Computed values

rutile NiF2 (P42/mnm) by r²SCAN+U => energy of formation -2.3 eV per atom [experimental value: formation enthalpy -651.5 kJ/mol (298 K)]
Ca2YAgSe4 (P2/m) by r²SCAN+rVV10 => energy of formation -1.8 eV per atom
Sc2Ti4Si3N3 (C2/c) by r²SCAN => energy of formation -1.3 eV per atom
TlUO3 (Pm-3m) by r²SCAN+U => energy of formation -2.7 eV per atom